DFT results

DFT-HSE06 predicts that cesium iodate (CsIO3) (space group R3m, no. 160) has a net moment of 0.0 μB per atom.